Computed values

Mode I cleavage on (100) in burnt lime [Fm-3m] (cleavage across an interplanar gap of 2.40 Å, exposing Ca and O atoms on each side) was studied in r2SCAN meta-GGA, where its broken-bond density equals 17.4 per nm² and its longitudinal elastic constant normal to the plane equals 231 GPa. Mode I cleavage on (110) in vanadium metal [Im-3m] (fracture between adjacent planes of atoms initially 2.11 Å apart) was studied in r2SCAN meta-GGA, where its broken-bond density equals 63.6 per nm² and its longitudinal elastic constant normal to the plane equals 227 GPa. Mode I cleavage on (010) in gallium sesquioxide [C2/m] (β-Ga2O3 prototype (b < c < a, β = 104°), cleavage through a 1.52 Å gap between atomic layers, each face terminated by both Ga and O) was studied in r2SCAN meta-GGA, where its broken-bond density equals 17.3 per nm² and its longitudinal elastic constant normal to the plane equals 354 GPa. Cleavage on the (10-10) plane of HfSe2 [P-3m1] (1T polytype, cut between atomic planes 1.08 Å apart, with Se outermost on both sides) was studied in r2SCAN+rVV10, where its broken-bond density equals 8.6 per nm² and its longitudinal elastic constant normal to the plane equals 127 GPa.